According to DFT (r2SCAN), Cd5S2Se2Te (Cm) has a calculated maximum bandgap in the neighbourhood of the Fermi energy of 0.808 eV and a calculated HOMO-LUMO energy gap ΔE_HL of 0.808 eV.

According to DFT (r2SCAN), the neutral arsenic vacancy (V_As) (site 2 of 6) in Ga3Al2BAs6 (P3m1) (48-atom cell, from the pure elements) (remark: doubtful) has a defect formation enthalpy ΔH_f of 4.2 eV.